First-principles data

We ran r2SCAN+rVV10 on WReS$_3$Se (P3m1) and found that its density of states within about 0.4 eV of the Fermi energy is 0.361 states/eV per atom.

When B2 CoAl (Pm-3m) is calculated with PBE+U, the density of states within about 0.4 eV of the Fermi energy is 0.361 states/eV per atom.

When NaCl-type SnP is calculated with DFT-PBE, the density of states within about 0.4 eV of the Fermi energy is 0.323 states/eV per atom.

When δ′-NbN (P6$_3$/mmc) is calculated with optB88-vdW, the density of states within about 0.4 eV of the Fermi energy is 0.212 states/eV per atom.

When the V$_{\mathrm{Ge}}^{×}$ defect in Sn$_2$CGe (R3m) (28-atom cell) is calculated with DFT-PBEsol, the density of states within about 0.4 eV of the Fermi energy is 0.194 states/eV per atom.

We ran DFT-PBE on the Sb$_{\mathrm{Si}}$ defect (site 1 of 2) in MoSi$_2$C$_3$ (P3m1) (12.5% Sb) and found that its density of states within about 0.4 eV of the Fermi energy is 0.380 states/eV per atom.

We ran DFT-PBEsol on the B$_{\mathrm{C}}$ defect (next to 4 Si) in SnSi$_3$C$_2$Ge$_2$ (Pmm2) (1 in 8) and found that its density of states within about 0.4 eV of the Fermi energy is 0.238 states/eV per atom.

We ran DFT-PBEsol on the Cd$_{\mathrm{Sn}}$ defect in Au$_2$In$_3$Sn (R3m) (1 in 4) and found that its density of states within about 0.4 eV of the Fermi energy is 0.343 states/eV per atom.

When antiperovskite Ti$_3$InC (Pm$\bar{3}$m) is calculated with rSCAN, the density of states within about 0.4 eV of the Fermi energy is 0.666 states/eV per atom.

We ran DFT-PBE on fluorite-type NiSi$_2$ and found that its density of states within about 0.4 eV of the Fermi energy is 0.280 states/eV per atom.

We ran DFT (LDA) on the V$_{\mathrm{In}}^{×}$ defect in Sc$_2$In (P6$_3$/mmc) (36-atom cell) (remark: doubtful: the average over energy may be far from the value at the Fermi level itself, and can even change the other way) and found that its density of states within about 0.4 eV of the Fermi energy is 1.208 states/eV per atom.

We ran vdW-DF-cx on SrAu$_2$Ge$_2$ (Fmmm) and found that its density of states within about 0.4 eV of the Fermi energy is 0.331 states/eV per atom.

When Sn$_3$SiGe$_4$ (P$\bar{4}$3m) is calculated with DFT-r2SCAN (remark: doubtful), the density of states within about 0.4 eV of the Fermi energy is 0.029 states/eV per atom.

When Si$_3$CGe$_2$ (P3m1) is calculated with DFT (LDA), the density of states within about 0.4 eV of the Fermi energy is 0.141 states/eV per atom.

We ran DFT-PBEsol on the Hf$_{\mathrm{V}}$ defect in calcite-type VBO$_3$ (1 in 8) and found that its density of states within about 0.4 eV of the Fermi energy is 0.395 states/eV per atom, its degree of spin polarisation around E$_F$ is 100 %, its net spin magnetization integrated over the cell is 15 μB and its maximum site-projected spin moment is 2.051 μB.

We ran DFT-r2SCAN on the S$_{\mathrm{As}}$ defect in GaAlNAs (P3m1) (11.1% S) and found that its density of states within about 0.4 eV of the Fermi energy is 0.073 states/eV per atom.